Calculated properties

| crystal | case | method | remark | result |
|---|---|---|---|---|
| α-AlF₃(011̄2) with a single AlF₃ ad-unit | ligand transfer F* + Zn(CH3)2 → CH3* + ZnF(CH3), which hands CH3 to the added Al atom (originally bonded to 5 F), periodic surface cell, 1.92 nm² in area | r2SCAN+rVV10 | this method missed its lab check on barriers | activation energy from the adsorbed state 1.44 eV; transition state energy with respect to the separated reactants 0.37 eV; energy barrier of the back reaction from the adsorbed products 1.24 eV |
| OH-passivated Si(111) with one OH per outermost Si atom | etch step (*Si)3Si(OH) + HF(g) → (*Si)2SiF(OH) + *SiH (HF breaking the Si-Si back bond), simulation box with 1.15 nm² in-plane area | HSE06-D3(BJ)//r2SCAN+rVV10 | r2SCAN+rVV10 missed its lab check on barriers | activation energy from the adsorbed state 1.99 eV; TS energy relative to isolated reactants 1.25 eV; activation energy of the reverse reaction 1.83 eV |
| Ge(111), with one Br on each top Ge atom | etch step (*Ge)3GeBr + H2O(g) + H2O(g) → (*Ge)3Ge(OH) + HBr(g) + H2O(g) (H2O replacing Br, with a second H2O as the proton's relay), 1.25 nm² cell | ωB97M-V//r2SCAN+rVV10 | r2SCAN+rVV10 missed its lab check on barriers; a higher saddle may lie on the way | activation energy from the adsorbed state 1.43 eV; transition state energy with respect to the separated reactants 0.94 eV; energy barrier of the back reaction from the adsorbed products 0.87 eV |
| (0001)-oriented β-Si₃N₄ covered by NH₂ and NH species at respective areal densities of 6.0 and 6.0 per nm² | etch step (*N)2(*NH)Hf(NH2) + HF(g) → (*N)2(*NH)HfF + NH3(g) (HF replacing NH2; Hf in place of the reacting Si atom; the site also has a dative bond to *NH), simulation box with 1.50 nm² in-plane area | rev-vdW-DF2//r2SCAN+rVV10 | r2SCAN+rVV10 missed its lab check on barriers; a higher saddle may lie on the way; the saddle covers only a later part of the step; the saddle may be that of another motion | forward barrier from the starting geometry of the path 0.25 eV; TS energy relative to isolated reactants -1.54 eV; overall activation energy (maximum energy rise from any state to any later state, desorption included) 0.45 eV |
| bare monoclinic HfO2(-111) | reaction CCTBA → CO* + C11H10Co2O5* (dissociative adsorption), 1.31 nm² cell | r2SCAN+rVV10 | this method missed its lab check on barriers; a higher saddle may lie on the way; a lower path may exist; a more strongly bound state lies off this path | activation energy from the adsorbed state 2.35 eV; overall activation energy, largest rise from any state to a later one 2.35 eV |
| OH-terminated α-cristobalite SiO₂(101), 4.9 single SiOH/nm² | reaction O-SbI2* + H2O → O-SbI(OH)* + HI (co-reactant's ligand exchange; following O-H* + SbI3 → O-SbI2* + HI; the grafted Sb is bonded to one O of the surface), slab model with a 1.63 nm² lateral cell | HSE06-D3(BJ)//r2SCAN+rVV10 | r2SCAN+rVV10 missed its lab check on barriers; a lower path may exist | activation energy from the adsorbed state 1.21 eV; ETS relative to separated reactants 0.48 eV; reverse barrier height with respect to the products in their adsorbed state 0.07 eV; overall activation energy, largest rise from any state to a later one, with desorption included 1.49 eV |
| hydroxyl-terminated α-Al₂O₃(0001), 15.3 bridging OH per nm² | reaction (O)2Al(OiPr)* + H2O → (O)2Al(OH)* + iPrOH (co-reactant's ligand exchange; following O-H* + AlMe2(OiPr) → O-AlMe(OiPr)* + CH4 and then O-H* + O-AlMe(OiPr)* → (O)2Al(OiPr)* + CH4; the grafted Al is bonded to two O and one OH of the surface), slab model with a 1.37 nm² lateral cell | ωB97M-V//r2SCAN+rVV10 | r2SCAN+rVV10 missed its lab check on barriers | activation energy from the adsorbed state 0.89 eV; ETS relative to separated reactants 0.15 eV; reverse barrier height with respect to the products in their adsorbed state 0.15 eV; overall activation energy, largest rise from any state to a later one, with desorption included 0.91 eV |
| 4H-SiC(0001) fully terminated by OH on the top-layer Si atoms, one per atom | reaction O-H* + TiCl4 → O-TiCl3* + HCl (first ligand exchange), simulation box cross-sectional area: 0.98 nm2 | r2SCAN+rVV10 | this method missed its lab check on barriers; a higher saddle may lie on the way; on the hexagonally stacked one of this polytype's two terraces | activation energy from the adsorbed state 0.78 eV; TS energy relative to isolated reactants 0.36 eV; back-reaction barrier from the surface-bound products 0.98 eV; overall activation energy (maximum energy increase from any state to any later state, including desorption) 0.78 eV |
| MgF2(110) | ligand transfer F* + Sn(acac)2 → acac* + SnF(acac), which hands acac to a top Mg atom (originally bonded to 5 F), 1.58 nm² cell | RPBE//r2SCAN+rVV10 | r2SCAN+rVV10 missed its lab check on barriers; a lower path may exist; crowded by its periodic images; the saddle may be that of another motion | energy barrier referenced to an intermediate 0.80 eV; transition state energy with respect to the separated reactants 1.36 eV; reverse barrier from an intermediate 0.11 eV |
| bare (101̄0)-oriented wurtzite ZnO substrate | reaction AlMe2(OiPr) → AlMe(OiPr)* + Me* (dissociative adsorption), slab model with a 1.34 nm² lateral cell | RPBE//r2SCAN+rVV10 | r2SCAN+rVV10 missed its lab check on barriers | activation energy from the adsorbed state 0.16 eV; ETS relative to separated reactants -1.28 eV; reverse reaction barrier 0.68 eV |
| hydroxylated anatase TiO₂(001) with 4.7 terminal OH/nm² | reaction O-H* + AlCl3 → O-AlCl2* + HCl (first ligand exchange), slab model with a 1.28 nm² lateral cell | HSE06-D3(BJ)//r2SCAN+rVV10 | r2SCAN+rVV10 missed its lab check on barriers | activation energy from the adsorbed state 0.94 eV; ETS relative to separated reactants -1.44 eV; reverse barrier from an intermediate 0.68 eV |
| amorphous phase of GeSe₂ | reaction Ge-Se + HF → Ge-F + H-Se of one molecule with one Ge-Se bond, averaged over 3 representative bonds | r2SCAN on r2SCAN+rVV10 geometries | barely checked against measurements; a learned potential made the glass; probably about 0.2 eV too low, to judge by coupled cluster on molecules; a higher saddle may lie on the way | ETS − E(lowest state of the molecule beside the bond) 1.33 eV |
| amorphous MgSiO3 | reaction Mg-O + NH3 → Mg-NH2 + H-O of one molecule with one Mg-O bond, at one 2.09 Å bond picked as typical, with the attacked Mg bonded to 5 O, and the leaving O to 1 Si and 3 Mg at angles of 91°, 95° and 104° to the bond | PBE0-D3(BJ) on r2SCAN+rVV10 geometries | barely checked against measurements; a learned potential made the glass; other bonds change too; probably about 0.2 eV too low, to judge by coupled cluster on molecules; the search is unsure in glasses with a metal; includes the molecule's move from another atom, where it may react more easily; a higher saddle may lie on the way | ETS − E(lowest state of the molecule beside the bond) 0.55 eV |
| AlSb(110) clean surface | reaction Zn(C2H5)2(g) → ZnC2H5* + C2H5* (dissociative adsorption; ZnC2H5 goes to the Sb atom and C2H5 to the Al atom) at two bonded surface atoms (bare Al and bare Sb), slab model with a 1.61 nm² lateral cell | r2SCAN+rVV10 | this method missed its lab check on barriers; no saddle was found; the barrier from the intact adsorbed state is unknown | forward barrier from the beginning of the reaction path 0.00 eV |
| adsorbate-free diamond(100)-(2×1) with symmetric dimers | etch step NF3(g) → F (on 1 C) + NF2 (near the surface, with no covalent bond to it) (NF3 breaking its N-F bond), simulation box with 1.01 nm² in-plane area | RPBE//r2SCAN+rVV10 | not checked against measurements; its electronic state is in doubt; r2SCAN+rVV10's magnetism here may be an artefact | activation energy from the adsorbed state 0.42 eV; TS energy relative to isolated reactants 0.52 eV; overall activation energy (maximum energy increase from any state to any subsequent state) 0.52 eV |
| InAs (110) surface, otherwise clean | reaction PH2* → PH* + H* (decomposition of an adsorbed fragment; the group's H moves to a surface As atom that is three or more bonds from its site) at two bonded surface atoms (In-PH2 and As-H), slab model with a 1.57 nm² lateral cell | r2SCAN+rVV10 | this method missed its lab check on barriers; the surface rearranged as it relaxed | ΔE‡ 1.45 eV; reverse reaction barrier 0.27 eV |
| bare TiN(100) | reaction SiH2(NEt2)2 → SiH2(NEt2)* + NEt2* (dissociative adsorption), 1.16 nm² cell | rev-vdW-DF2//r2SCAN+rVV10 | r2SCAN+rVV10 missed its lab check on barriers; crowded by its periodic images; its electronic state is in doubt | activation energy from the adsorbed state 1.47 eV; ETS relative to separated reactants -0.85 eV; reverse reaction barrier 0.32 eV; overall activation energy, largest rise from any state to a later one 1.47 eV |
| clean tungsten (110) surface | reaction CoCp2 → Co(C5H5)* + C5H5* (dissociative adsorption), slab model with a 1.13 nm² lateral cell | RPBE//r2SCAN+rVV10 | r2SCAN+rVV10 missed its lab check on barriers; a higher saddle may lie on the way; the saddle covers only a later part of the step | forward barrier from an intermediate state 0.33 eV; ETS relative to separated reactants -0.67 eV |
| OSG (SiCOH) with one methyl group per Si atom (modeled as Si₂₂C₂₂O₃₃H₆₆) | reaction Si-O + H2S → Si-SH + H-O of one molecule with one Si-O bond, for the bond with the lowest-energy transition state found | r2SCAN+rVV10 | barely checked against measurements; the glass is a bond-switching model; probably about 0.2 eV too low, to judge by coupled cluster on molecules | ETS − E(lowest state of the molecule beside the bond) 1.75 eV |
| hydroxylated m-ZrO₂(001) with 7.5 bridging OH groups per nm² | reaction O-H* + AlCl3 → O-AlCl2* + HCl (first ligand exchange), slab model with a 1.07 nm² lateral cell | r2SCAN+rVV10 | this method missed its lab check on barriers; a higher saddle may lie on the way; a lower path may exist | activation energy from the adsorbed state 0.98 eV; ETS relative to separated reactants -1.85 eV; reverse barrier from an intermediate 1.05 eV; overall activation energy, largest rise from any state to a later one, with desorption included 0.98 eV |
| amorphous Si-O-C network in which 9% of the atoms are C and none are H (model stoichiometry Si₄₂C₁₀O₆₄) | reaction Si-O + HBr → Si-Br + H-O of one molecule with one Si-O bond, for the bond with the lowest-energy transition state found | rev-vdW-DF2 on r2SCAN+rVV10 geometries | barely checked against measurements; the glass is a bond-switching model; probably about 0.2 eV too low, to judge by coupled cluster on molecules | ETS − E(lowest state of the molecule beside the bond) 0.49 eV |
| clean titanium (0001) surface | reaction CoCp(CO)2 → Co(C5H5)(CO)* + CO* (dissociative adsorption), slab model with a 1.19 nm² lateral cell | rev-vdW-DF2//r2SCAN+rVV10 | r2SCAN+rVV10 missed its lab check on barriers; its electronic state is in doubt; may bind too weakly, as it quenches the slab's magnetism in r2SCAN+rVV10; r2SCAN+rVV10's magnetism here may be an artefact | activation energy from the adsorbed state 0.72 eV |
| clean copper (111) surface | reaction Me* + H* → CH4 (ligand's removal by adsorbed hydrogen; following CH4 → Me* + H*), slab model with a 0.88 nm² lateral cell | r2SCAN+rVV10 | not checked against measurements | ΔE‡ 0.98 eV; reverse barrier height with respect to the products in their adsorbed state 1.46 eV |
| amorphous phase of Al₃O₃N | reaction Al-O + NH3 → Al-NH2 + H-O of one molecule with one Al-O bond, one representative 1.77 Å bond, attacked Al coordinated by 3 O and 1 N, leaving O by 3 Al at 112° and 114° to that bond | r2SCAN on r2SCAN+rVV10 geometries | barely checked against measurements; a learned potential made the glass; other bonds change too; probably about 0.2 eV too low, to judge by coupled cluster on molecules; the search is unsure in glasses with a metal; includes the molecule's move from another atom, where it may react more easily; the attacked bond doesn't fully break; a higher saddle may lie on the way | ETS − E(lowest state of the molecule beside the bond) 2.47 eV |